NaSr2Fe2N3 (C2/c), -4.5% uniaxial strain along [100], other dimensions held; DFT-HSE06; net moment 0.0 μB/atom
orthorhombic CrHfTaC3 (Imm2); DFT-r2SCAN; volume 11 Å³/atom
monoclinic Al5N2As2Sb (Cm); WC; density of states within about 0.2 eV of the Fermi level 0.127 states/eV per atom
chalcopyrite CdSiAs2 (I-42d); MACE-MPA-0 (machine-learned potential); volume 25 Å³/atom